compound; system; functional; remark; result
reaction Sc(MeCp)3* → Sc(cyclo[C(CH2)CHCHCHCH])(MeCp)2* + H* on Al/Sc-terminated Al3Sc(111) precovered with 3.4 C2H5 per nm²; slab area 2.03 × 10⁻¹⁴ cm² per cell; rev-vdW-DF2; "this method missed its lab check on clean surfaces' barriers; the surface itself rearranges; the layer rearranges into a higher form than its reference, and a lower one may exist; any barrier to entering the layer is left out"; transition-state level on the energy profile, with the gas-phase reactant as zero 0.27 eV
the reaction Mo(CH2CHCHCH2)3* → Mo(CH2CHCHCH2)2(CH2CHCHCH)* + H* on Mo(110) precovered with 9.1 NH per nm²; 1.75 nm² cell; optB88-vdW//rev-vdW-DF2; "the same calculation in rev-vdW-DF2 missed its lab check on clean surfaces' barriers; the layer has a lower arrangement that the search missed; the barrier may be too low, as DFT didn't follow the whole path; any barrier to entering the layer is left out"; transition-state level on the energy profile, with the gas-phase reactant as zero -0.41 eV
CH₃CH₂OH* dissociation to CH₃CHOH* + H* on F/Ru(0001) with 11.8 F atoms/nm²; slab area 1.02 × 10⁻¹⁴ cm² per cell; rev-vdW-DF2; "this method missed its lab check on clean surfaces' barriers; any barrier to entering the layer is left out"; transition-state level on the energy profile, with the gas-phase reactant as zero 0.23 eV
the reaction (CH3)3CNH2* → CH3C(CH2)(CH3)NH2* + H* on Rh(111) precovered with 1.9 (MeCp) per nm²; 1.57 nm² cell; RPBE//rev-vdW-DF2; any barrier to entering the layer is left out; transition-state level on the energy profile, with the gas-phase reactant as zero 1.32 eV
SiH₃Cl* dissociation into SiH₃* and Cl* on Si-terminated CoSi₂(111) with 5.4 preadsorbed Co atoms per nm²; slab area 1.12 × 10⁻¹⁴ cm² per cell; r2SCAN+rVV10//rev-vdW-DF2; "the same calculation in rev-vdW-DF2 missed its lab check on clean surfaces' barriers; the barrier may be too low, as DFT didn't follow the whole path"; transition-state level on the energy profile, with the gas-phase reactant as zero -1.98 eV
the reaction Ir(hfac)(CO)2* → Ir(hfac)(CO)* + CO* on Ir(111) precovered with 7.4 Si per nm²; 1.61 nm² cell, hfac: hexafluoroacetylacetonate; optB88-vdW//rev-vdW-DF2; "the same calculation in rev-vdW-DF2 missed its lab check on clean surfaces' barriers; the barrier may be too high, as the path starts above the reactants' lowest state"; transition-state level on the energy profile, with the gas-phase reactant as zero -1.65 eV
splitting of adsorbed MoCl₅ into adsorbed MoCl₄ and one Cl adatom on the Si-terminated (112) face of tetragonal MoSi₂ precovered with chlorine at an areal density of 4.8 atoms/nm²; slab area 1.24 × 10⁻¹⁴ cm² per cell; optB88-vdW//rev-vdW-DF2; "the same calculation in rev-vdW-DF2 missed its lab check on clean surfaces' barriers; the surface itself rearranges; the layer rearranges into a higher form than its reference, and a lower one may exist"; "transition-state level on the energy profile, with the gas-phase reactant as zero -0.82 eV; difference in gas-referenced transition-state energy between the covered and clean surfaces (covered − clean) 2.62 eV"
reaction Cu(hfac)(vtms)* → Cu(hfac)* + vtms* on Al-terminated θ-CuAl2(001) precovered with 13.7 H per nm²; 1.83 nm² cell, hfac: hexafluoroacetylacetonate, vtms: vinyltrimethylsilane, SiC5H12; r2SCAN+rVV10//rev-vdW-DF2; "the same calculation in rev-vdW-DF2 missed its lab check on clean surfaces' barriers; the barrier may be far too high, as the path may not begin at the reactant's lowest pose; the saddle has no imaginary mode on a rigid slab; the surface itself rearranges; the layer rearranges into a higher form than its reference, and a lower one may exist; may include a further rebuilding of the surface; further bonds break past the saddle"; transition-state level on the energy profile, with the gas-phase reactant as zero -1.43 eV